First-principles data

- oxidation of the Ge-Si bond in the SiGe cluster model GeH3-SiH3 by aqueous peracetic acid, with 3 more explicit water molecules and 1 mol dm⁻³ etchant, oxidation in more than one step, not the most favourable route found: r2SCAN-D4/SMD//B3LYP-D4 (remark: this method missed its lab check; ωB97M-V's barriers for Ge and SiGe are far above those from measured etch rates) Δ‡G at 25 °C (greatest increase from the reactants or any preceding local minimum) 83.6 kJ/mol
- aqueous cleavage of the Si-Cl bond of Si(OSiH3)(OH)2-Cl (a cluster model of SiO2 with leftover Cl) by water (helped by HF), with 3 extra explicit water molecules and 1 M etchant, via a direct route with no adduct, other than the lowest route identified: DLPNO-CCSD(T)/CBS//B3LYP-D4 plus ωB97M-V/SMD solvation (remark: this method missed its lab check) Δ‡G at 25 °C (greatest increase from the reactants or any preceding local minimum) 56.0 kJ/mol
- reaction of the F⁻ anion with Si(NH2)3–NHBH2 (model compound for SiBN) that cleaves the Si–N linkage in water, 3 additional explicit H₂O, etchant at 1 mol L⁻¹, associative reaction path: PBE0-D3(BJ)/SMD//B3LYP-D4 (remark: this method missed its lab check; ωB97M-V's Si-N barriers are far below those from measured etch rates) Δ‡G at 25 °C (greatest increase from the reactants or any preceding local minimum) 109.0 kJ/mol, log10 k (Eyring, per bond, k in s⁻¹, 25 °C, 1 M etchant) -6.3
- aqueous-phase oxidation of the germanium–silicon bond in Ge(SiH3)(OH)2-SiH3 (a model cluster for SiGe) using H2O2 as the oxidant along with HCl, microsolvated by 3 additional waters, 1 M etchant with its components preassociated, oxidation via a stepwise route: ωB97M-V/C-PCM//B3LYP-D4 (remark: this method missed its lab check; ωB97M-V's barriers for Ge and SiGe are far above those from measured etch rates) Δ‡G at 25 °C (greatest increase from the reactants or any preceding local minimum) 79.1 kJ/mol, log10 of the Eyring rate constant per bond (s⁻¹) at 25 °C and 1 M preassociated etchant -1.1